Calculated properties

At the B3LYP level, BiTaGa2O8 (Cmmm, No. 65) (pressure: 6 GPa) shows a calculated band gap of 2.20 eV. At the PBEsol level, Ag3AuZn (Cm, No. 8) (Cm ordering, 56% unlike pairs) shows a calculated band gap of 0.00 eV. At the SOGGA11-X level, AlIn4P4Sb (Imm2, No. 44) shows a calculated band gap of 2.76 eV. At the HSE06 level, AuCu5Co4Hf6 (Amm2, No. 38) (under uniaxial strain of -2.4% in the [001] direction) shows a calculated band gap of 0.00 eV. At the r²SCAN level, Ga2IrO6 (Pnnm, No. 58) (under uniaxial strain of -1% in the [100] direction) shows a calculated band gap of 0.00 eV. According to HISS, UBiTe (P4/nmm) (+1% biaxial strain in the (001) plane) has a calculated band gap of 0.00 eV. At the HSE06 level, Zr6CN4O (C2, No. 5) ((001) plane strained biaxially by -1.5%) shows a calculated band gap of 0.00 eV. At the PBEsol level, Mo3Ta (Fm-3m, No. 225) shows a calculated band gap of 0.00 eV.